Simulation summary

Q: What does ωB97X-D3(BJ) give for gaseous YCl2(NEt2)⁺ (doublet, cation of: dichloro(diethylamido)yttrium)?
A: The net Hirshfeld charge on the Y atom is 0.84 e, the Hirshfeld partial charge on each chlorine atom is -0.24 e, the NEt2 ligand charge (Hirshfeld) is 0.64 e, the Hirshfeld spin on Y is 0.03, the spin population (Hirshfeld) of each chlorine atom is 0.01 and the NEt2 Hirshfeld spin population is 0.95.